Calculated properties

With r²SCAN with spin-orbit coupling, we obtain for MgPo (magnesium polonide) in P63mc a Rashba coefficient of the conduction edge in r2SCAN of 0.13 eV Å, a share of the conduction edge's spins on one axis in r2SCAN of 50 %, an overall share of the conduction edge's spins on one axis in r2SCAN of 50 % and a valley splitting of the valence edge in r2SCAN of 0.000 meV.